Formula & Space group & Method & Remark & Mean atomic volume [Å^3/atom] \\
\hline
Nb$_2$V$_3$Tl & Amm2, no. 38 & DFT (PBEsol) & - & 16 \\
CdHg$_2$Zn$_2$Te$_5$ & C2, no. 5 & hybrid DFT (HSE06) & - & 33 \\
Hf$_3$Ni$_4$Ge$_2$Si$_2$ & Immm, no. 71 & r2SCAN+rVV10 & - & 14 \\
MgTaN$_2$ & I4$_1$/amd, no. 141 & MACE-MPA-0 (machine-learned potential) & - & 10 \\
Li4SO & P4/mmm & optB88-vdW & - & 12 \\
Mg$_4$CuO$_5$ & I4/m, no. 87 & DFT (PBEsol) & doubtful & 9 \\
MgCd$_3$Zn$_2$S$_6$ & P31m, no. 157 & MACE-MPA-0+D3(BJ) (machine-learned potential) & - & 23 \\
Zr$_4$Cd$_2$O & P$\bar{1}$, no. 2 & SevenNet-0 (machine-learned potential) & doubtful: it relaxed to a cell whose proportions differ from the given one's by over 8% & 20 \\
WPd$_2$Au$_2$ & Cm, no. 8 & DFT-LDA & - & 15 \\
La$_4$Zn$_4$Al$_3$In & Pm, no. 6 & DFT (r2SCAN) & - & 24 \\
TaCo$_2$B$_4$ & Immm, no. 71 & DFT (r2SCAN) & - & 8 \\
W3Ni2Al3 & P-62m & DFT (r2SCAN) & - & 14 \\